| Compound | Space group | System | Method | Remark | Vacuum work function [eV] |
|---|---|---|---|---|---|
| BaFeCoAs2 | I-4m2 | (100) surface, 3.9 Å film | GGA-PBE | doubtful | 4.28 |
| Sn3H | - | freestanding sheet, Cl-terminated in place of the outermost H | HSE | - | 6.50 |
| Ba3Al2Si2 | - | (010)-oriented film, approx. thickness 10 Å, La instead of the outermost Ba | GGA-PBE | - | 2.99 |
| TiMoTe4 | - | freestanding sheet | GGA-PBEsol | doubtful | 5.01 |